Computed values

trigonal Pt₂Ir (P-3m1, #164), (10-10) face, 16.7 Å film by r²SCAN+SOC → work function 5.49 eV
tetragonal Ga₄InIr₅ (P4/mmm, #123), (110) face, 8.5 Å film by DFT-LDA (remark: doubtful: it includes the strain energy of another functional's geometry) → surface energy 1.96 J/m²